DFT results

Crystal  Space group  Functional  Result
Sr2Rh3As2  C2/m  DFT-r2SCAN  electrons per atom (filled shells, Rh 4d) 8.6; band centre from the Fermi level (filled shells, Rh 4d) -2.18 eV; electrons per atom (filled shells, As 4s) 1.6; band centre from the Fermi level (filled shells, As 4s) -11.72 eV; electrons per atom (filled shells, As 4p) 3.8; band centre from the Fermi level (filled shells, As 4p) -3.92 eV
C16H12F2N2O2  P-1  r²SCAN+rVV10  nearest neighbours (H–N) 1.01 Å; nearest neighbours (C–H) 1.08 Å; nearest neighbours (C–N) 1.16 Å; nearest neighbours (C–O) 1.23 Å; nearest neighbours (C–C) 1.35 Å; nearest neighbours (C–F) 1.35 Å
CsCuCl3  C2/c  r²SCAN+U+rVV10  quadrupole coupling size (Cu) 87.0 MHz; highest NQR line (Cu) 44.2 MHz
Rb6OSe2  P-3m1, trigonal  r²SCAN+rVV10  electron effective mass 0.34 electron masses